First-principles data

With r2SCAN, we obtain for Sc$_{8}$CSe$_{4}$S$_{3}$ (R$\bar{3}$m) a reflectance (450 nm) of 24 %, a reflectance (550 nm) of 23 %, a reflectance (633 nm) of 38 % and a reflectance (650 nm) of 41 %.
Calculations on HfTi3Al3 (P63/m) with r2SCAN yield a reflectance (450 nm) of 55 %, a reflectance (550 nm) of 53 %, a reflectance (633 nm) of 55 % and a reflectance (650 nm) of 55 %.